Calculated properties

[r2SCAN] CrMoPt14 (No. 123), neutral Cr_{Pt} defect (site 3 of 5), 32-atom host supercell, chemical potentials taken from the elemental phases: defect formation energy = -0.82 eV
[r2SCAN+D4+SOC] AsIn3P2 (No. 31) (remark: doubtful: it includes the strain energy of another functional's geometry): ΔH_f = -0.37 eV per atom
[PET-OMat-S (machine-learned potential)] TaPd9Sb2 (P4/mmm): G_VRH = 40.69 GPa, polycrystalline Young's modulus (Hill) = 111.9 GPa, elastic stiffness coefficient c11 = 208.4 GPa, elastic stiffness coefficient c12 = 137.1 GPa, elastic stiffness coefficient c13 = 120.2 GPa, elastic stiffness coefficient c33 = 181.6 GPa
[rMS-RPBEl] MgCd2Zn3Se6 (P3m1), neutral Cd vacancy (site 2 of 2), 36-atom cell (remark: doubtful: the moment doesn't fit the electron count, so bands are partly filled on this k-mesh): total magnetization of the cell = 0.795 Bohr magnetons, largest local spin magnetic moment μ_spin = 0.119 Bohr magnetons
[OFR2] InRu2Y3 (No. 123), Pb_{In} defect, 1 out of 4: density of electronic states g(E) within roughly 0.4 eV on either side of the Fermi level = 0.525 states/eV per atom
[r2SCAN+rVV10] r-boron nitride (No. 160), O_{N} defect, 1 out of 32 (remark: doubtful: the moment doesn't fit the electron count, so bands are partly filled on this k-mesh): total magnetization of the cell = 0.705 Bohr magnetons, largest local spin magnetic moment μ_spin = 0.027 Bohr magnetons
[LDA] ordered GaTe0.625S0.375 (No. 6): calculated energy gap = 0.50 eV
[r2SCAN] CaBiO2I (Cmcm): calculated energy gap = 3.29 eV
[PBEsol] ordered Mg0.5Cd0.5Se0.75Te0.25 (No. 5), Sb_{Se} defect (site 2 of 2), 1 out of 12 (remark: doubtful): total magnetization of the cell = 0.333 Bohr magnetons, largest local spin magnetic moment μ_spin = 0.102 Bohr magnetons
[r2SCAN] CoPTe (No. 198), (001) face, 5.8-Å-thick slab: surface energy σ = 0.81 J/m²
[HSE06] GaNi4Ta (No. 12), (100) face, 4.2-Å-thick slab (remark: doubtful: the k-mesh, or the interpolation on it, may be too coarse): E_vac − E_F = 4.46 eV
[r2SCAN] CFe2PSc (No. 63), Zr_{Sc} defect, 1 out of 6: lattice parameter along the a axis = 3.489 Å, unit cell dimension b = 10.20 Å, c lattice constant = 6.476 Å, ⟨d_NN⟩ (dopant site, 4-fold coordination) = 2.422 Å, per-atom volume change ΔV/V_0 = 0.161 %
[r2SCAN] AlAu3Ca2Zn4 (No. 115): density of electronic states g(E) within roughly 0.4 eV on either side of the Fermi level = 0.387 states/eV per atom
[HSE06] Pt3Rh (No. 139), (100) face, 5.8-Å-thick slab (remark: doubtful): density of electronic states g(E) within roughly 0.2 eV on either side of the Fermi level = 1.047 states/eV per atom
[PBEsol+DMFT] NbS8Sn3 (No. 156), Sb_{S} defect (site 3 of 8), 1 out of 24 (remark: doubtful: the cells may differ in a second way, such as a distortion that only some of them made, so their differences needn't come from the stated change): maximum PM-phase persistent d-shell moment = 0.333 Bohr magnetons
[HSE06] Cl4Gd2S (No. 15): calculated energy gap = 4.46 eV
[r2SCAN] RbSb2TlZn2 (No. 164), neutral Tl_{Rb} defect, periodic cell with 24 atoms: calculated largest eigenvalue gap in the neighborhood of the Fermi level = 0.867 eV, calculated occupied-unoccupied gap = 0.867 eV
[SG4] AsOY (No. 44), (100) face, 7.8-Å-thick slab: E_vac − E_F = 3.04 eV
[HSE06] AuPd8Y3 (No. 8), Ag_{Pd} defect (site 4 of 4), 1 out of 24: density of electronic states g(E) within roughly 0.4 eV on either side of the Fermi level = 0.282 states/eV per atom
[BEEF-vdW] Hf2N3Zr2 (No. 2), neutral V_{N} defect (next to 2 Hf and 4 Zr), 28-atom host supercell, chemical potentials taken from the elemental phases (remark: doubtful: it includes the strain energy of another functional's geometry): defect formation energy = 3.42 eV
[v2-sregTM] FePt5 (No. 189), (10-10) face, 16.5-Å-thick slab: net magnetic moment μ = 0.86 μB per atom
[PBEsol] Ba3Ga2Si4 (No. 12), (001) face, 8.8-Å-thick slab: E_vac − E_F = 3.53 eV
[PBEsol] GaSc2Sn3, (001) film, ~8 Å thick, indexed on the ordered crystal's axes, outermost Sn replaced by Ge: E_vac − E_F = 4.13 eV
[r2SCAN+D3(BJ)-ATM+SOC] LaRhSn3 (No. 107), (100) face, 9.5-Å-thick slab (remark: doubtful: it includes the strain energy of another functional's geometry): surface energy σ = 0.95 J/m²
[r2SCAN] Al6Sc2Zr (No. 191), (10-10) face, 13.3-Å-thick slab: mean distance to the closest neighbouring atom = 2.721 Å, distance between the top and bottom atomic planes of the slab = 11.37 Å, minimum atomic pair distance r_min = 2.568 Å
[SevenNet-l3i5 (machine-learned potential)] Ti5AlPb2 (I4/mcm), (101) surface, 9.3 Å film: surface energy σ = 1.06 J/m²
[MACE-MPA-0 (machine-learned potential)] In2GaAl2N5 (I-4m2), neutral Ga-on-Al antisite, 50-atom cell, from the pure elements: defect formation energy = 1.81 eV
[HSE06] γ-TiAl (P4/mmm), Mo substituting for Al, 1 in 16: density of electronic states g(E) within roughly 0.4 eV on either side of the Fermi level = 0.595 states/eV per atom
[r2SCAN+SOC] AuSbSn (No. 216): density of electronic states g(E) within roughly 0.4 eV on either side of the Fermi level = 0.363 states/eV per atom
[PBEsol] MgTlF3 (Pm-3m), neutral Tl vacancy, 40-atom cell (remark: doubtful): total magnetization of the cell = 0.390 Bohr magnetons, largest local spin magnetic moment μ_spin = 0.048 Bohr magnetons
[PET-MAD-S 1.6 (machine-learned potential)] GaIn2SeTe2 (No. 5), S_{Se} defect, 1 out of 5: substitutional energy = 0.03 eV
[LDA] antifluorite dimagnesium carbide: ΔH_f = 0.61 eV per atom